With LAK ΔSCF on r2SCAN geometries, we obtain for an In atom (with a share of the trapped electrons; neighbours O at 2.18, 2.18, 2.25, 2.38 and 2.52 Å; nearest metal Zn at 3.23 Å; 5.09 Å from the defect) at interstitial H (charge -1; as a hydroxyl; nearest metals Ga at 2.5 Å, In at 2.8 Å, Zn at 2.8 Å, Zn at 3.2 Å and Ga at 3.3 Å) in amorphous In-Ga-Zn oxide (In:Ga:Zn = 3:1:2) (remark: not checked against measurements; a learned potential made the glass; it may ionize in a larger cell; metals trap two of the electrons, and in HSE06 such forms are almost never as stable as charge +1; without the cell's charged background, about 0.2 eV higher per unit of positive charge) a ΔBE(In 3d) relative to the In mean in the defect-free film of -0.61 eV. With optB88-vdW//r2SCAN+rVV10, we obtain for the reaction APTES → C9H22NO3Si* + H* (by C-H scission; APTES = (3-aminopropyl)triethoxysilane) on clean (0001) surface of ruthenium (1.01 nm² surface unit cell) (remark: not checked against measurements) a reaction energy with the products still adsorbed and the surface annealed, referenced to the separated reactants of -2.67 eV. Calculations on TaNiP (Pnma) (geometry optimized at the r²SCAN level, axis convention b < a < c) with r2SCAN + Boltzmann transport with a constant mean free path (remark: not checked against measurements) yield a transverse Lorentz-force magnetoresistance Δρ/ρ (mean over three axes, B × MFP = 100 T nm) of 7.1 %, a transverse Lorentz-force magnetoresistance Δρ/ρ (mean over three axes, B × MFP = 1000 T nm) of 190 %, a three-axis-averaged longitudinal orbital magnetoresistance at Bλ = 100 T·nm of 3.9 % and a three-axis-averaged longitudinal orbital magnetoresistance at Bλ = 1000 T·nm of 45 %. With PBEsol ΔSCF on r2SCAN+rVV10 geometries, we obtain for an Al atom (bonded to C and 2 Cl, and to O of the surface) of intact adsorbed AlMeCl2 on amorphous Al$_2$O$_3$ with 7.2 OH groups/nm² (θ = 0.90 nm⁻²) (remark: its lab check passed, but had no case like this; one small patch, and a learned potential made the glass; the surface is metastable, as it has a lower form; its calibration, in a metal, may not carry over) an Al 2p3/2 binding energy (referenced to the vacuum level of the adsorbate-free surface, calibrated to one measured line) of 79.35 eV. With rev-vdW-DF2, we obtain for (CH3)3SiCl* on an otherwise adsorbate-free Co(0001) facet (adsorbed without dissociation, 1.19/nm²) (remark: the same calculation in r2SCAN+rVV10 missed its lab check; at best metastable, as a reacted form is lower in r2SCAN+rVV10) an adsorption energy (negative if bound) of -0.54 eV. With B2GP-PLYP-D3(BJ)//ωB97X-D3(BJ), we obtain for the gas-phase dissociative ionization e⁻ + GaMe(NH2) → GaMe + NH2⁺ + 2 e⁻ (remark: not checked against measurements) a reaction threshold energy from thermochemistry at 0 K of 13.21 eV. Calculations on ClF3 adsorbed on amorphous InGaZnO4 with 6.9 OH per nm² (coverage 0.86 per nm², reacted: split into OF2Cl (with O from the surface, on In) and F (on In), 1 Cl-F bond opened) with r2SCAN+rVV10 (remark: not checked against measurements; one small patch, and a learned potential made the glass; the surface is metastable, as it has a lower form; other products may be lower) yield an adsorption energy of the reacted state relative to the gas-phase molecule (negative if exothermic) of -2.45 eV. Calculations on an O vacancy with added H near the interface of SiO2 on the polar faces of GaN (Ga-face (0001) GaN/a-SiO$_2$ interface 1, 0.7 Å into the SiO$_2$) with HSE06 hybrid DFT (remark: one site in one model; includes a wider rearrangement of the stack; not checked against measurements) yield a binding energy of H relative to a free H atom (positive if bound), charge state -1 before and after binding of 3.35 eV and a binding energy relative to an isolated H atom with the Fermi level at the conduction band minimum of GaN (positive = bound) of 3.21 eV. With binary-encounter-Bethe (BEB) theory on Hartree-Fock orbitals with an ωB97M-V threshold, we obtain for gaseous GeMe2(vinyl) (name: dimethyl(vinyl)germanium) (remark: not checked against measurements) a rate coefficient for ionization by electron impact (Maxwell–Boltzmann distribution, k_BT_e = 2 eV) of 8e-16 m³/s, a rate coefficient for ionization by electron impact (Maxwell–Boltzmann distribution, k_BT_e = 3 eV) of 4.5e-15 m³/s, a rate coefficient for ionization by electron impact (Maxwell–Boltzmann distribution, k_BT_e = 5 eV) of 2.4e-14 m³/s and a rate coefficient for ionization by electron impact (Maxwell–Boltzmann distribution, k_BT_e = 10 eV) of 1.1e-13 m³/s. Calculations on anatase TiO$_2$:Y,F (2 Y replacing Ti, 2 F replacing O, 8-formula-unit cell) (most stable configuration found, fully relaxed cell) with HSE06 on r2SCAN+rVV10 geometries (remark: the same calculation in r2SCAN+rVV10 missed its lab check; the rutile cell is partly reconstructed; the anatase cell is partly reconstructed; these methods wrongly put other TiO2 phases below rutile) yield a relative phase energy E − E(rutile) of -155.0 meV per formula unit. Calculations on N$_2$H$_4$ adsorbed on Si(100)-(2×1) with one OH and one H per dimer, all OH on the same side of the row (adsorbed without dissociation, 0.85/nm²) with r2SCAN+rVV10 yield a substrate deformation energy E$_{def}$,sub of 0.26 eV, a molecular deformation energy on adsorption of 0.00 eV, an adsorbate-slab interaction energy, excluding deformation energies of -1.12 eV, a nonlocal correlation contribution to the adsorption energy (dispersion) of -0.16 eV, a ΔZPE_ads of 0.08 eV and a top harmonic vibrational wavenumber of the adsorbate of 3541 cm-1. Calculations on the gas-phase ligand exchange Si(CH3)4 + AlH3 → SiH(CH3)3 + AlH2(CH3) with transition-state theory with Eckart tunneling on CCSD(T)//ωB97X-D3(BJ) (remark: not checked against measurements) yield a log10(k$_∞$/cm³ molecule⁻¹ s⁻¹) at 100 °C of -27.1, a log10(k$_∞$/cm³ molecule⁻¹ s⁻¹) at 200 °C of -24.3, a log10(k$_∞$/cm³ molecule⁻¹ s⁻¹) at 300 °C of -22.4 and a log10(k$_∞$/cm³ molecule⁻¹ s⁻¹) at 400 °C of -21.0. With r2SCAN on HSE06 geometries, we obtain for boron replacing silicon in hafnon (HfSiO$_4$) (charge 0, spin 1/2, about Cs symmetry, nucleus: Hf with 8 O at 2.08 to 2.37 Å, 2.37 Å from the atom with the most spin) an integrated spin magnetization in the atom's Voronoi volume of -0.009 electrons. Calculations on the reaction CuI* + H* → Cu* + HI* on Al-terminated θ-CuAl2(001) with r2SCAN+rVV10//rev-vdW-DF2 (remark: this method puts whole depositions too far uphill; the surface itself rearranges) yield a ΔE of reaction with adsorbates at infinite separation of 1.66 eV. Calculations on gaseous InCl3 (name: indium trichloride) with binary-encounter-Bethe (BEB) theory on Hartree-Fock orbitals with an ωB97M-V threshold (remark: not checked against measurements) yield a rate coefficient for ionization by electron impact (Maxwell–Boltzmann distribution, k_BT_e = 2 eV) of 1.9e-16 m³/s, a rate coefficient for ionization by electron impact (Maxwell–Boltzmann distribution, k_BT_e = 3 eV) of 2e-15 m³/s, a rate coefficient for ionization by electron impact (Maxwell–Boltzmann distribution, k_BT_e = 5 eV) of 1.5e-14 m³/s and a rate coefficient for ionization by electron impact (Maxwell–Boltzmann distribution, k_BT_e = 10 eV) of 8.6e-14 m³/s. Calculations on the reaction [C4H10N]H* + Hf(NMe2)4 → [C4H10N]Hf(NMe2)3* + HNMe2 (Hf(NMe2)4 = tetrakis(dimethylamido)hafnium) at a full inhibitor layer of butylamine (bound by BuNH2 → C4H11N*; 1.7 per nm²), less one molecule per cell, on amorphous Si3N4 with 4.3 NH2 and 4.3 NH per nm² (1.16 nm² cell) with r2SCAN+rVV10 (remark: one patch of a glass that a learned potential made; the slab has a lower form) yield a net Bader charge of the reacting H atom at the TS of 0.49 e and a net Bader charge of the reacting Hf atom at the TS of 2.39 e. With r2SCAN+rVV10, we obtain for the reaction Ru(tmm)(CO)3 → Ru(tmm)(CO)2* + CO* (Ru(tmm)(CO)3 = tricarbonyl(trimethylenemethane)ruthenium) at a full inhibitor layer of ethanethiol (bound by EtSH → C2H5S* + ½ H2; 5.0 per nm²), less one molecule per cell, on clean TiN (100) facet (1.78 nm² surface unit cell) (remark: not checked against measurements) a ΔE, separated reactants → adsorbed products of -0.26 eV. With optB88-vdW//rev-vdW-DF2, we obtain for the dissociation of adsorbed SiH into adsorbed H and Si on Rh(111) with 7.9 preadsorbed CO per nm² (1.01 nm² surface supercell) (remark: the same calculation in rev-vdW-DF2 missed its lab check on clean surfaces' barriers; the barrier may be too high, as the path starts above the reactants' lowest state) an intrinsic activation energy of the surface step, from the adsorbed reactant of 0.55 eV and a reverse activation barrier from the separately adsorbed products of 0.41 eV. With r2SCAN+rVV10, we obtain for (cyclopentadienyl)trimethoxohafnium adsorbed on bare Mo(110) (1.12 nm² cell) an energy change on adsorption of the intact molecule (negative if bound) of -3.34 eV. With r2SCAN-D4//ωB97X-D3(BJ), we obtain for F atom loss from gaseous GeF$_4$ to form GeF$_3$ (remark: not checked against measurements) a bond dissociation energy (BDE) at 0 K of 5.16 eV. With RPBE, we obtain for substitutional tantalum in Au (Fm$\bar{3}$m) (remark: the same calculation in PBEsol missed its lab check) a triply degenerate eigenvalue of the elastic dipole tensor (> 0 for dilatation of the crystal) of -0.3 eV. With ωB97M-V/SMD//B3LYP-D4 with no outer waters, we obtain for the aqueous conversion of [Zn(C3H2O4)2(H2O)]²⁻ (trigonal bipyramidal, singlet, ligand bound by 4 carboxyl O) to [Zn(C3H2O4)2]²⁻ (tetrahedral, singlet, ligand bound by 4 carboxyl O) (balanced by liquid water; ligand, in any protonation state: malonate) (remark: not checked against measurements) a standard-state Gibbs free energy change (25 °C) of -1.1 kJ/mol. Calculations on gaseous Co(SiH3)(CO)3 (name: tricarbonyl(silyl)cobalt) with ωB97M-V//ωB97X-D3(BJ) yield a Co-centred 3d character of the orbital holding the additional electron in the structurally relaxed anion of 30 %, a C-centred 2p character of the orbital holding the additional electron in the structurally relaxed anion of 25 %, a Si-centred 3p character of the orbital holding the additional electron in the structurally relaxed anion of 14 %, an O-centred 2p character of the orbital holding the additional electron in the structurally relaxed anion of 12 %, a Co-centred 4s character of the orbital holding the additional electron in the structurally relaxed anion of 7 % and a Si-centred 3s character of the orbital holding the additional electron in the structurally relaxed anion of 4 %. With HSE06 hybrid DFT, we obtain for interstitial H near the interfaces of the Si(001)/SiO$_2$/Hf$_{0.5}$Zr$_{0.5}$O$_2$ stack (1.6 Å into the amorphous SiO2 from interface 1, the upper (001) face of Si against SiO2, bonded to 1 Si at charge +1, bonded to 1 Si at charge -1, Fermi level at the VBM of Si, against H2 molecules) (remark: one site in one model; not converged with the cell's size; its depth differs with its charge; not checked against measurements) a defect formation energy E$_f$ for q = -1 of 1.79 eV.